Calculated properties

formula  symmetry  system  theory  remark  result
rhombohedral LaAlO₃  R3̄c  complex formed by substitutional nitrogen on the oxygen site and an oxygen vacancy defect, charge -1, atom: Al with 1 N at 1.89 Å and 4 O at 1.89 to 1.92 Å, 1.9 Å from the defect  r2SCAN ΔSCF  such values missed their lab check, which had only other elements  ΔEB(Al 2p) relative to the perfect crystal -0.96 eV; initial-state Al 2p binding-energy shift with respect to the pristine crystal -0.48 eV; final-state contribution to the Al 2p core-level shift relative to the perfect crystal -0.48 eV
SiO₂/Al₀.₂₅Ga₀.₇₅N (polar faces)  -  Al atom (bonded to 4 N at 1.79 to 1.90 Å; 1.8 Å from the defect's centre; 1.5 Å into the Al0.25Ga0.75N from the interface at the N face (000-1) of Al0.25Ga0.75N) at an N dangling bond (backed by two Ga and one Al) (charge -1; 1.0 Å into the Al0.25Ga0.75N from the interface at the N face (000-1) of Al0.25Ga0.75N) in a stack  HSE06 ΔSCF  atoms' shifts narrowly missed their lab check; one small model of the interface; the frozen core made Al's shifts 12% off in test molecules  Al 2p XPS chemical shift relative to the average binding energy inside defect-free Al₀.₂₅Ga₀.₇₅N -1.25 eV
β-Ga₂O₃  -  complex formed by substitutional aluminum on the gallium site and substitutional germanium on the gallium site, charge +1, on the Ga site with 6 O at 1.94 to 2.07 Å and the Ga site with 4 O at 1.84 to 1.87 Å, atom: Al with 6 O at 1.87 to 1.98 Å, part of the defect  PBEsol ΔSCF on r2SCAN geometries  such values missed their lab check, which had only other elements  Al 2p BE shift referenced to the aluminum-on-gallium defect with charge 0 0.44 eV
α-Al₂O₃  -  complex formed by substitutional chlorine on the oxygen site and substitutional germanium on the aluminum site, charge -2, atom: Al with 4 O at 1.84 to 2.37 Å, 2.5 Å from the defect  HSE06 ΔSCF on r2SCAN geometries  such values missed their lab check, which had only other elements; less sure, as charge may have moved towards the hole  ΔEB(Al 2p) relative to the perfect crystal -1.53 eV